Within r2SCAN + one-dimensional multiphonon theory with HSE06 coupling, Ni on Al's site in wurtzite AlN in P63mc (net spin 2 μB at charge +1 and 3 μB at charge 0) (remark: near or past the s-wave limit, so it only shows fast capture; depends on where the coupling is taken; such values missed their lab check badly, and real capture can be far faster) is found to have a direct multiphonon capture cross-section at 300 K (hole capture at charge 0) of 5.8e-15 cm².
an untwisted (0°) bilayer of PtSe₂ atop ZrS₂ under in-plane interlayer translation from AbC AbC to AbC BcA (sites lettered from the bottom, anions in capitals, strained to a common lattice) was studied in DFT-LDA (remark: not checked against measurements), where its lattice constant equals 3.643 Å, its change in the electrostatic potential step (vacuum above minus below) equals 105.8 mV, its switchable 2D polarization (half the magnitude of the change in the vertical dipole per area) equals 0.469 pC/m, its sliding barrier (out of AbC AbC stacking) equals 41.78 meV per unit cell, its sliding barrier per area (out of AbC AbC stacking) equals 3.636 meV/Å² and its sliding barrier (out of AbC BcA stacking) equals 4.90 meV per unit cell.
Within rev-vdW-DF2//r2SCAN+rVV10, the etch step H(g) → H (on its neighbour Si), with the surface's Ge-Si parted (the first reaction of H• near the Ge-Si back bond of (*Si)2(*SiF)GeF) on 2×1-reconstructed Si₀.₅Ge₀.₅(100) surface, one F per dimer atom (at a site where one Si atom starts bonded to Si at 2.35, Ge at 2.39, Ge at 2.40, Ge at 2.40 Å, 1.22 nm² cell) (remark: not checked against measurements; its electronic state is in doubt; one random arrangement of the alloy) is found to have a reaction energy (from the separated reactants to the product) of -1.39 eV.
Pca2₁ Hf₀.₅Zr₀.₅O₂ with Gd on 12.5% and Nb on 12.5% of the cation sites (stress-free, one quasi-random Hf12Zr12Gd4Nb4O64 cell, single domain, axis 1 the long one and 3 along the polarization as counted from fluorite) was studied in r2SCAN meta-GGA (remark: not checked against measurements; uncertain, as one strain is very soft), where its piezoelectric constant d33 equals -3.0 pm/V, its piezoelectric constant d31 equals -9.4 pm/V, its piezoelectric constant d32 equals -2.8 pm/V, its piezoelectric constant d15 equals -6.1 pm/V and its piezoelectric constant d24 equals 10.1 pm/V.
The reaction Y* + 3 F* + SiI4(g) → Y vacancy + YF2I(g) + SiFI3(g) at a top Y atom (originally bonded to 8 F) on YF₃(010) (1.66 nm² cell) was studied in ωB97M-V//r2SCAN+rVV10 (remark: r2SCAN+rVV10 missed its lab check on which materials etch), where its overall reaction energy per atom removed equals 6.09 eV.
the gas-phase dissociative electron attachment e⁻ + Ga(NMe2) → Ga + NMe2⁻ was studied in CCSD(T)//ωB97X-D3(BJ) (remark: not checked against measurements), where its thermochemical threshold energy at 0 K equals 2.67 eV.
Within r2SCAN ΔSCF on HSE06 geometries, an O atom (bonded to 3 Hf at 2.04 to 2.15 Å; 1.3 Å into the amorphous Hf0.5Zr0.5O2 from the SiO2/Hf0.5Zr0.5O2 interface nearest the channel's lower face) in a stack of Si(001)/SiO₂/Hf₀.₅Zr₀.₅O₂ stack (remark: atoms' shifts narrowly missed their lab check; one small model of the interface; includes this model's interface dipole) is found to have a core-level O 1s binding-energy shift (relative to the mean line inside the amorphous SiO2 on the channel's upper face) of -1.40 eV.
Within HSE06 hybrid DFT, interstitial H near the interface of HfO2 on In-terminated InP(001) (1.5 Å into the InP from interface 2, the lower cation-terminated (001) face of InP against HfO2, bonded to 1 P at charge +1, bonded to 1 P at charge -1) (remark: one site in one model; one charge is only metastable; a charge may be bound only by the small cell; this method missed its lab check; includes rebonding) is found to have a vertical level above valence band of InP (charge -1 to 0) of 0.63 eV, a relaxation energy after the vertical transition (charge -1 to 0) of 0.94 eV and a mass-weighted displacement ΔQ between the charge states (0/-1) of 10.0 amu^½ Å.
Within HSE06 on r2SCAN geometries, an O atom (bonded to 1 Ga and 2 Zn at 1.83 to 1.92 Å) in amorphous mixed oxide of indium, gallium and zinc in the atomic proportions 4:2:3 (defect-free, quenched sample 6) (remark: such values missed their lab check; a learned potential made the glass) is found to have a quadrupole coupling C_Q of ¹⁷O of 3.75 MHz.
Within r2SCAN+rVV10, the etch step *In + *OH + HF(g) → *In-F + H2O(g) (HF turning OH into H2O, with its F going to In) on amorphous InGaZnO4 with 6.9 OH per nm² (1.16 nm² cell) (remark: not checked against measurements; a higher saddle may lie on the way; one patch of a glass that a learned potential made; the saddle covers only a later part of the step; the saddle covers only part of the step; the surface is metastable, as it has a lower form) is found to have a reverse barrier (from the adsorbed products) of 0.11 eV.
Pca21-phase Hf₀.₅Zr₀.₅O₂ doped with 3.12% Y and 3.12% Gd (cation-site basis) and containing 1.56% compensating O vacancies (O-site basis) (stress-free, one quasi-random Hf15Zr15YGdO63 cell, uniform polarization reversal through the tetragonal structure) was studied in HSE06 on r2SCAN+rVV10 geometries (remark: not checked against measurements), where its switching barrier equals 47.5 meV per formula unit.
An ordered monolayer of the alkyne C14H26 (R-C≡CH → RCC* + ½ H2, R = dodecyl) on bare Cu(100) (5.26 molecules per nm², 2 per cell) was studied in rev-vdW-DF2, where its number of gauche bonds in the tails equals 0 per cell, its mean number of bonds to the surface equals 5.5 per molecule and its mean bond length from the molecule's C to the surface's Cu equals 2.13 Å.
Within r2SCAN meta-GGA, wurtzite AlN with Be on 25% of the cation sites and Ti on 25% of the cation sites (stress-free, one quasi-random Al24Be12Ti12N48 cell) (remark: functionals disagree widely) is found to have a static permittivity perpendicular to c (at fixed strain) of 11.45 and a static permittivity along c (at fixed strain) of 19.42.
AlBr adsorbed on Al/Sc-terminated Al3Sc(111) was studied in rev-vdW-DF2 (remark: this method missed its lab check on binding energies), where its harmonic free energy of adsorption at 10 Pa (200 °C) equals -0.83 eV, its harmonic free energy of adsorption at 10 Pa (300 °C) equals -0.59 eV and its harmonic free energy of adsorption at 10 Pa (400 °C) equals -0.35 eV.
The point defect Cᵢ in quartz (O₂Si) in P3₂21, trigonal (net spin 0 μB at charge +2 and 1 μB at charge +1) was studied in r2SCAN meta-GGA (remark: the same atoms are lower as another defect; one charge is never the lowest (negative U)), where its mass-weighted displacement ΔQ between the charge states (+2/+1) equals 8.60 amu^½ Å and its largest displacement of an atom between the charge states (+2/+1) equals 1.13 Å.
indium- and lutetium-codoped wurtzite AlN, with 8.33% and 8.33% of cation sites occupied, respectively (stress-free, one quasi-random Al40In4Lu4N48 cell) was studied in r2SCAN+rVV10, where its mean Bader charge of Al equals 2.49 e, its mean Bader charge of In equals 1.55 e, its mean Bader charge of Lu equals 1.92 e and its mean Bader charge of N equals -2.37 e.
Within r2SCAN ΔSCF, an In atom (with a share of the trapped electrons; neighbours O at 2.14, 2.14 and 2.29 Å; nearest metal Zn at 2.63 Å; 3.89 Å from the defect) at interstitial H (charge -1; as a hydroxyl; nearest metals Zn at 2.3 Å, Zn at 2.4 Å, In at 2.5 Å, Zn at 2.8 Å and Zn at 3.1 Å) in amorphous In-Ga-Zn oxide (In:Ga:Zn = 1:1:2) (remark: not checked against measurements; a learned potential made the glass; metals trap two of the electrons, and in HSE06 such forms are almost never as stable as charge +1; without the cell's charged background, about 0.2 eV higher per unit of positive charge) is found to have a core-level In 3d binding-energy shift (relative to its element's mean in the defect-free film) of -0.25 eV.
Within binary-encounter-Bethe (BEB) theory on Hartree-Fock orbitals with an ωB97M-V threshold, gaseous LuOCl (name: chlorooxolutetium) (remark: not checked against measurements; Hartree-Fock's electronic state may differ from DFT's) is found to have a peak total electron-impact ionization cross section of 9.47 Å² and an electron energy at the peak of the ionization cross section of 78 eV.
the surface reaction AlH₃F_ads → AlH₃_ads + F_ads on IrAl(110), Al/Ir termination was studied in harmonic transition-state theory on optB88-vdW//rev-vdW-DF2 (remark: the same calculation in rev-vdW-DF2 missed its lab check on barriers; a bond is so stretched that an adsorbate may be little more than its pieces), where its log10 of the backward rate constant in s⁻¹ (300 °C, per site at unit coverages) equals 10.7.
Within HSE06 hybrid DFT, the point defect P(S) in zinc-blende SZn (in its lowest form at each charge) (remark: not checked against measurements) is found to have a change in formation energy at a hydrostatic volume change of -1.5% (charge +1, Fermi level at the valence band top) of 129 meV, a change in formation energy at a hydrostatic volume change of +1.5% (charge +1, Fermi level at the valence band top) of -132 meV, a change in formation energy at -2% biaxial strain in the (001) plane in the most favourable orientation (charge +1, Fermi level at the valence band top) of 13 meV, a change in formation energy at +2% biaxial strain in the (001) plane in the most favourable orientation (charge +1, Fermi level at the valence band top) of -137 meV, a change in formation energy at -1% strain under uniaxial stress along [110] in the most favourable orientation (charge +1, Fermi level at the valence band top) of -1 meV and a change in formation energy at +1% strain under uniaxial stress along [110] in the most favourable orientation (charge +1, Fermi level at the valence band top) of -36 meV.
O in place of one Si atom in the top plane of the Si-terminated Mo3Si(110) surface (O relaxes off the site) was studied in r2SCAN+rVV10 on rescaled rev-vdW-DF2 geometries (remark: the same calculation in rev-vdW-DF2 missed its lab check on pure metals), where its substitution energy (O taken from gaseous H2O minus H2, Si returned to solid Si) equals 1.53 eV and its segregation energy (from the like site 3.2 Å deep, negative if this site is favored) equals -2.60 eV.
atomic O adsorbed on θ-TaN(0001), with a full layer of NH in the places of the next N (coverage 1.12 per nm²) was studied in vdW-DF2 (remark: an idealized termination; a bond of the surface opens), where its shortest bond from adsorbate O to surface Ta equals 1.77 Å.
Within r2SCAN meta-GGA, Si substituting for W at the (114)[1-10] symmetric tilt grain boundary in C11b WSi2 (most stable site, one antisite atom per 0.82 nm²) is found to have a shortest Si-Si distance from the antisite atom of 2.35 Å, a shortest Si-W distance from the antisite atom of 2.62 Å, a Bader charge of the Si antisite atom of -0.05 e and a Voronoi volume of the Si antisite atom of 14.8 Å³.
Within transition-state theory on r2SCAN+rVV10, the reaction Y-O + H2O → Y-OH + H-O of one molecule with one Y-O bond in Y₂O₃ glass (at one 2.27 Å bond picked for a low product and as typical, with the attacked Y bonded to 7 O, and the leaving O to 4 Y at angles of 93°, 123° and 133° to the bond) (remark: not checked against measurements; a learned potential made the glass; other bonds change too; may be several orders of magnitude too high; the search is unsure in glasses with a metal; the attacked bond doesn't fully break; no tunnelling or back reaction) is found to have a log10 of the rate constant in s⁻¹ (once the molecule is beside the bond, 25 °C) of 6.1 and a log10 of the rate per bond in s⁻¹ (in equilibrium with the gas at 1 bar, 25 °C) of -9.2.